Calculated properties

Within r2SCAN on HSE06 geometries, a Si_{i} center in diamond cubic Si (charge +1, spin 1/2, about C3v symmetry, nucleus: Si with 4 Si at 2.38 to 2.39 Å, 2.79 Å from the atom with the most spin) (remark: this charge is never the stable one; the isotropic part lacks core polarization) is found to have an isotropic HFCC of ²⁹Si of -95.2 MHz and a ²⁹Si dipolar hyperfine coupling T (A∥ = a_iso + 2T) of 0.62 MHz.
An Ag_{i} center in alpha-quartz SiO2 (space group P3_221) (charge 0, spin 1/2, about C2 symmetry, nucleus: Si with 4 O at 1.63 to 1.71 Å and 1 Ag at 2.46 Å, 2.46 Å from the atom with the most spin) was studied in hybrid DFT (HSE06) (remark: this charge is never the stable one; the isotropic part lacks core polarization), where its isotropic HFCC of ²⁹Si equals -212 MHz and its ²⁹Si dipolar hyperfine coupling T (A∥ = a_iso + 2T) equals -15.4 MHz.
Within PBEsol on HSE06 geometries, Mg on Si's site next to interstitial H in β-Si3N4 (space group P63/m) (charge 0, spin 1/2, about Cs symmetry, nucleus: Si with 4 N at 1.74 Å, 3.3 Å from the atom with the most spin, mean of 2 alike) (remark: the isotropic part lacks core polarization) is found to have an isotropic HFCC of ²⁹Si of 3.98 MHz and a ²⁹Si dipolar hyperfine coupling T (A∥ = a_iso + 2T) of -0.37 MHz.
Within hybrid DFT (HSE06), a V_{Si}-H_{i} pair in 3C-SiC (space group F-43m) (3C polytype, charge 0, spin 3/2, about C3v symmetry, nucleus: Si with 4 C at 1.85 to 1.90 Å, 1.85 Å from the atom with the most spin, mean of 3 alike) (remark: a state with opposed spins is lower; not HSE06's ground state; the isotropic part lacks core polarization) is found to have an isotropic HFCC of ²⁹Si of 11.0 MHz and a ²⁹Si dipolar hyperfine coupling T (A∥ = a_iso + 2T) of 0.14 MHz.
Within PBEsol on HSE06 geometries, a B_{Si} center in sinoite (Si2N2O) (charge +1, spin 1, about C1 symmetry, nucleus: Si with 1 O at 1.60 Å and 3 N at 1.70 to 1.82 Å, 1.82 Å from the atom with the most spin) (remark: the isotropic part lacks core polarization) is found to have an isotropic HFCC of ²⁹Si of 10.1 MHz and a ²⁹Si dipolar hyperfine coupling T (A∥ = a_iso + 2T) of 0.16 MHz.
Within PBEsol on HSE06 geometries, a vacancy of Ge next to a vacancy of Si in zinc-blende SiGe (space group F-43m) (an ordered alloy, charge +1, spin 1/2, about Cs symmetry, nucleus: Si with 3 Ge at 2.39 to 2.40 Å, with the most spin) (remark: the isotropic part lacks core polarization) is found to have an isotropic HFCC of ²⁹Si of -181 MHz and a ²⁹Si dipolar hyperfine coupling T (A∥ = a_iso + 2T) of -28.1 MHz.